Task: estimate the DFT (r2SCAN) result for Re on the Sr site in tetragonal SrCuO2 (1 out of 8).
Answer: substitution energy E_sub 5.09 eV

Task: estimate the WC result for Sb on the Te site in Ag2HgGeS2Te2 in Fmm2 (1 out of 8) (remark: doubtful: it includes the strain energy of another functional's geometry).
Answer: substitution energy E_sub 0.40 eV

Task: estimate the r2SCAN+D4 result for Ga on the In site (site 7 of 8) in In8Te3Se3S2 in Pm (1 out of 16).
Answer: substitution energy E_sub 0.23 eV

Q: What does r2SCAN+rVV10+SOC give for Zn substituting for Al (4-fold site) in Sr2Pt4CuAl3 in P-4m2 (1 in 12) (remark: doubtful: it includes the strain energy of another functional's geometry)?
A: The substitution energy E_sub is 0.62 eV.

Q: What does SevenNet-l3i5 (machine-learned potential) give for Ni substituting for Ir (site 1 of 3) in Ca2Ir4InGe3 in C222 (1 in 12)?
A: The substitution energy E_sub is 0.25 eV.

Q: What does BEEF-vdW give for Cd substituting for Zr in Co2ZrSi2 in I4/mmm (1 in 5)?
A: The substitution energy E_sub is 3.57 eV.

Task: estimate the DFT (r2SCAN) result for Hf substituting for Ti in TiCr2 in Fd-3m (1 in 8).
Answer: substitution energy E_sub 0.15 eV

Q: What does DFT (r2SCAN) give for As on the Zn site (site 2 of 3) in 6H-zinc sulphide (1 out of 24)?
A: The substitution energy E_sub is 4.26 eV.

Q: What does PET-OMAD-S (machine-learned potential) give for Sr on the K site in K2HfTaO6 in Fm-3m (1 out of 8)?
A: The substitution energy E_sub is -4.84 eV.

Task: estimate the vdW-DF2 result for Ba on the Cs site in CsAuH3 in I4/mmm (1 out of 6) (remark: doubtful: it includes the strain energy of another functional's geometry).
Answer: substitution energy E_sub 0.32 eV

Task: estimate the DFT (PBEsol) result for Ru on the Ir site (site 2 of 2) in Zr4MoIr3 in I4/mmm (1 out of 12).
Answer: substitution energy E_sub 0.42 eV

Task: estimate the DFT (PBEsol) result for W on the vanadium site in NaCaVO4 in Cmcm (1 out of 4) (remark: doubtful: two programs disagree under PBEsol).
Answer: substitution energy E_sub 2.87 eV